DFT-r2SCAN gives Gd on Zn's site in ZnInGaO4 in R3m (ordered model, charge +1) an on-site force constant of Gd along the softest direction of 18.4 eV/Å², an intermediate principal value of the onsite force-constant tensor Φii of the gadolinium atom of 18.4 eV/Å² and an on-site force constant of Gd along the stiffest direction of 22.7 eV/Å².